r2SCAN+D3(BJ) gives tetragonal HgAuCuSiSe₄ (space group I4̄) (remark: doubtful: the cell and its end members may not have kept one structure) an energy of mixing ΔE_mix (reference states: Cu₂HgSiSe₄ and Au₂HgSiSe₄, both in space group I4̄2m) of -1.903 meV/atom.